DFT results

formula & space group & system & functional & result \\
\hline
tetragonal Cu$_2$MgGeSe$_4$ & #121 & - & r2SCAN+rVV10 & energy of formation -0.57 eV/atom \\
monoclinic GePN$_3$ & #4 & - & HSE06 & calculated band gap 5.48 eV \\
hexagonal yttrium scandium oxide YScO$_3$ & #185 & - & MPB, on r2SCAN with the gap of HSE06 & shortest wavelength at which a waveguide's dispersion is anomalous 589 nm \\
tetragonal copper magnesium indium sulfide CuMg$_2$InS$_4$ & #121 & - & Boltzmann equation in r2SCAN+rVV10 & share of the lattice thermal conductivity that is tunnelling between modes at 300 K by the Boltzmann equation in r2SCAN 1.90 %; ratio of the best direction's lattice thermal conductivity to the worst's at 300 K by the Boltzmann equation in r2SCAN 1.32; lattice thermal conductivity in its worst direction at 300 K by the Boltzmann equation in r2SCAN 7.05 W/(m K); mean width of the phonons, as a share of their frequency, at 300 K by the Boltzmann equation in r2SCAN 2.15 %; mean lattice thermal conductivity at 300 K by the Boltzmann equation in r2SCAN 8.57 W/(m K); mean lattice thermal conductivity in r2SCAN with dispersion forces at 300 K in grains of 20 nm 2.32 W/(m K) \\
BaCu2O2 & I41/amd & - & Boltzmann equation in r2SCAN+U & share of the lattice thermal conductivity that is tunnelling between modes at 300 K by the Boltzmann equation in r2SCAN+U 10.89 %; ratio of the best direction's lattice thermal conductivity to the worst's at 300 K by the Boltzmann equation in r2SCAN+U 1.30; lattice thermal conductivity in its worst direction at 300 K by the Boltzmann equation in r2SCAN+U 2.23 W/(m K); mean width of the phonons, as a share of their frequency, at 300 K by the Boltzmann equation in r2SCAN+U 4.30 %; mean lattice thermal conductivity in r2SCAN+U at 300 K 2.68 W/(m K) \\
orthorhombic Y$_3$Sb$_2$Te & #71 & - & r2SCAN+rVV10 & net moment 0.00 μB/atom \\
Sc3TaN4 & P63/mmc & gap: HSE06 & r2SCAN, with independent particles & thickness for an optical density of 3 at 193 nm 67 nm; film's refractive index n at 193 nm 2.53; film's extinction coefficient k at 193 nm 1.54 \\
cubic mercury beryllium telluride Hg$_3$BeTe$_4$ & #215 & - & HSE06 & calculated least direct gap 0.93 eV \\